Computed values

Formula	Symmetry	System	Functional	Remark	Substitution energy [eV]
FeGa	R-3m	Si substituting for Ga (site 1 of 3), 1 in 13	N12	doubtful: it includes the strain energy of another functional's geometry	-1.1
Pb4Hf3TiO12	Pm	Sb_Pb (site 3 of 3), 1-in-8 replacement	BEEF-vdW	doubtful: it includes the strain energy of another functional's geometry	1.8
CdHgSeTe	P-4m2	I_Te (next to 4 Hg), 1-in-8 replacement	PET-OMat-S (machine-learned potential)	-	-0.2
Hf2Ni2Si3	P2_1/m	As_Si (3-fold site), 1-in-12 replacement	rVV10	doubtful: it includes the strain energy of another functional's geometry	1.0